Computed values

| Formula | Space group | Case | Method | Remark | Result | observed |
|---|---|---|---|---|---|---|
| GaAl2P3 | P3m1 | ε_[0001] = +3%, uniaxial | DFT (PBEsol) | - | lowest zone-centre optic mode frequency (negative when imaginary) 82.75 cm⁻¹; mean phonon thermal conductivity κ_ph at a temperature of 300 K 41.12 W/m·K; in-plane (⊥ c) lattice thermal conductivity at 300 K 47.08 W/m·K; c-axis lattice thermal conductivity at 300 K 29.19 W/m·K; mean κ_lat of the monoisotopic crystal at T = 300 K 42.04 W/m·K | - |
| ordered ZnS0.25Te0.75 | P3m1 | - | DFT (r2SCAN) | - | conduction-band effective mass 0.17 m_e | - |
| ordered Sc0.5Al0.5N | P-4m2 | - | B3LYP | - | theoretical bandgap 3.92 eV | - |
| TiMoP | Pmmn | - | hybrid DFT (HSE06) | - | density of states N(E) averaged over approximately E_F ± 0.2 eV 0.498 states/eV per atom | - |
| Zn2SiO4 | I-42m | - | PBEsol+D3(BJ) | - | theoretical bandgap 2.61 eV | Zn2SiO4 (willemite, R-3): band gap = 5.4 eV |
| Al4SiGe3O14 | R-3m | - | WC | - | hole effective mass m_h* harmonically averaged over directions 1.127 m_e | - |
| ordered Al1.5In0.5S3 | Cm | - | TASK | - | theoretical bandgap 3.53 eV | - |
| KLi2VSe4 | I-42m | - | PET-MAD-S 1.6+D3(BJ) (machine-learned potential) | - | mean atomic volume 24.8 A^3/atom | - |
| GdMnCo4 | F-43m | - | LDA+U | not the ground state | magnetization M 2.43 μB/atom | - |
| RbLiMgCl4 | I4mm | - | rSCAN | - | mean atomic volume 27.1 A^3/atom | - |
| Ti2Pd2GeSi | R3m | +1.2% biaxial strain in the (0001) plane | DFT (PBEsol) | - | mean atomic volume 16.9 A^3/atom | - |
| Rh2ZnSi2 | P4/mbm | - | r²SCAN+rVV10 | - | density of states N(E) averaged over approximately E_F ± 0.2 eV 0.382 states/eV per atom | - |
| PoGa2Se4 | I4/m | - | DFT (r2SCAN) | - | formation energy from the elements -0.55 eV per atom | - |
| RbCl2F | P4/mmm | ε_[100] = -0.5%, uniaxial | SCAN | - | theoretical bandgap 2.64 eV | - |
| Cu4Sn | I4/m | ε_biax = +1.6% in the (001) plane | PET-MAD-S 1.6 (machine-learned potential) | - | mean atomic volume 13.6 A^3/atom | - |
| C40 VSi2 | - | +2% (11-20) biaxial strain, out-of-plane dimension fixed | hybrid DFT (HSE06) | - | density of states N(E) averaged over approximately E_F ± 0.2 eV 0.389 states/eV per atom; strain-induced change in total energy 15.82 meV per atom; half-trace of the in-plane stress tensor (compression negative) 9.725 GPa | - |
| CuGePS | R3m | - | DFT (r2SCAN) | doubtful: the gap is so narrow that the bands may be crossed or inverted | theoretical lowest direct bandgap 0.086 eV | - |
| Sr2Mn4PbGe3 | Amm2 | - | DFT (LDA) | - | magnetization M 0.78 μB/atom | - |
| Zr2TiZn | P4/mmm | - | PET-MAD-S 1.6 (machine-learned potential) | doubtful: it relaxed to a cell whose proportions differ from the given one's by over 8% | second-order elastic constant C44 64.86 GPa; polycrystalline Poisson's ratio ν (Hill average) 0.377; longitudinal sound velocity v_l (polycrystalline) 4.487 km s⁻¹; transverse acoustic velocity v_T in polycrystalline form 1.993 km s⁻¹; elastic Debye temperature θ_D 248.5 K | - |
| Sb4Se3 | R-3m | +2% strain along the [1-100] axis, no transverse cell relaxation | rVV10 | without LO-TO splitting | top zone-centre optical mode 178 cm⁻¹ | - |
| VTa4NbC6 | P-3m1 | - | DFT (PBEsol) | - | density of states N(E) averaged over approximately E_F ± 0.4 eV 0.365 states/eV per atom; polycrystalline shear modulus in the Voigt-Reuss-Hill approximation 222.2 GPa; E_Hill 545.2 GPa; second-order elastic constant C11 615.5 GPa; second-order elastic constant C12 172.8 GPa; second-order elastic constant C13 212.5 GPa | - |
| AgSbSe | C2/m | - | WC | - | density of states N(E) averaged over approximately E_F ± 0.2 eV 0.207 states/eV per atom | - |
| CaGe | Cmcm | +3% biaxial strain in the (001) plane | hybrid DFT (HSE06) | - | mean atomic volume 26.0 A^3/atom | - |
| half-Heusler LiMgBi | - | - | DFT (PBEsol) | - | polycrystalline shear modulus in the Voigt-Reuss-Hill approximation 22.72 GPa; E_Hill 55.78 GPa; second-order elastic constant C11 58.70 GPa; second-order elastic constant C12 21.81 GPa; second-order elastic constant C44 26.13 GPa | - |
| Pb2CGe | Fmm2 | - | DFT (r2SCAN) | - | density of states N(E) averaged over approximately E_F ± 0.2 eV 0.323 states/eV per atom; average Fermi velocity 7.649 10⁵ m/s | - |
| BSF | P3m1 | - | r²SCAN+D3(BJ) | - | lowest zone-centre optic mode frequency (negative when imaginary) 250.8 cm⁻¹; mean phonon thermal conductivity κ_ph at a temperature of 300 K 24.30 W/m·K; in-plane (⊥ c) lattice thermal conductivity at 300 K 35.17 W/m·K; c-axis lattice thermal conductivity at 300 K 2.548 W/m·K; mean κ_lat of the monoisotopic crystal at T = 300 K 24.79 W/m·K | - |
| In5Al | C2/m | - | BEEF-vdW | - | theoretical bandgap 0.00 eV | - |
| La2InGa3Al4 | Amm2 | - | DFT (r2SCAN) | - | mean atomic volume 21.3 A^3/atom | - |
| ZnHfO3 | R3c | +1.5% strain along the [1-100] axis, no transverse cell relaxation | HISS | - | theoretical lowest direct bandgap 6.233 eV | - |
| Lu3ScIn4 | I4/mmm | - | DFT (r2SCAN) | - | formation energy from the elements -0.51 eV per atom | - |
| AuTlBr4 | C2/m | ε_biax = -0.75% in the (010) plane | SCAN | - | theoretical lowest direct bandgap 1.135 eV | - |
| GaAl2BAs4 | P3m1 | - | r²SCAN-L | - | mean atomic volume 20.7 A^3/atom | - |